Task: estimate the r2SCAN result for an O atom (bonded to 4 Zn; 3.02 Å from the defect) at an O vacancy with one H 3.9 Å away (charge -1; as H on metal; the missing O was bonded to 4 Zn; the metals nearest to the vacant site are Zn at 1.6 Å, Zn at 1.8 Å, Zn at 1.9 Å, Zn at 2.1 Å and Zn at 2.9 Å) in amorphous Ga-Zn oxide (Ga:Zn = 1:2) (remark: such values missed their lab check; a learned potential made the glass; it may ionize in a larger cell; metals trap two of the electrons, and in HSE06 such forms are almost never as stable as charge +1; the sign means little, as η is near 1).
Answer: NQCC C_Q for ¹⁷O -2.44 MHz and η_Q 0.90

Task: estimate the r2SCAN result for an O atom (bonded to 2 In and 2 Ga at 1.91 to 2.28 Å) in amorphous indium gallium zinc oxide with an atomic ratio of In:Ga:Zn = 3:2:1 (defect-free quenched configuration #3) (remark: such values missed their lab check; a learned potential made the glass; the sign means little, as η is near 1).
Answer: NQCC C_Q for ¹⁷O 2.50 MHz and η_Q 0.92